Simulation summary

formula & symmetry & case & functional & result \\
\hline
hcp Hf & P63/mmc & (10-10) surface, 8.2 Å film & DFT-r2SCAN & density of states within about 0.2 eV of the Fermi energy 1.267 states/eV per atom \\
K2TlIn & F-43m & - & DFT-PBE & density of states within about 0.2 eV of the Fermi energy 0.258 states/eV per atom; Fermi-surface average of vF 5.494 10⁵ m/s \\